DFT results

- Zn2SrSi2(103) surface in I4/mmm, no. 139: r2SCAN meta-GGA γ_surf 0.77 J m⁻²
- TlGeCl3 in P2_12_12_1, no. 19: HSE06 hybrid DFT calculated bandgap 4.17 eV
- Cs2SrMgF6 in Pm-3m, (100) surface: r2SCAN+rVV10 γ_surf 0.36 J m⁻²
- YLi3I6 in C2, no. 5: an estimate of Ce³⁺'s light (r2SCAN+U ΔSCF and a learned potential's force constants) estimated Stokes shift for trivalent cerium 0.08 eV, estimated spectral width of each of the two luminescence bands of trivalent cerium at 300 K 108 meV
- GaScSiO5(010) surface in Pnma, no. 62: r2SCAN meta-GGA γ_surf 0.73 J m⁻²
- BeRhMg2B5(101) surface in Pbam, no. 55: r2SCAN meta-GGA γ_surf 1.76 J m⁻²
- NiFe3Zr2(001) surface in P1, no. 1: r2SCAN meta-GGA γ_surf 2.17 J m⁻²
- Y2Co3Si6 in P-3m1: r2SCAN, from the Fermi surface average plasma frequency 3.49 eV
- Mo2WCuCsO10 in P2_1/m, no. 11: r2SCAN+U calculated smallest direct gap 0.96 eV
- SrMgNi4 in F-43m: r2SCAN meta-GGA net magnetic moment μ 0.24 μB/atom
- CaAlO(BO3) in Ccc2: HSE06 hybrid DFT calculated smallest direct gap 6.59 eV
- cubic Bi2Pt(110) surface: learned potential, on a structure that it relaxed and DFT didn't ML-potential ΔE_ads(CO) on the ML-relaxed, not DFT-relaxed, structure -0.80 eV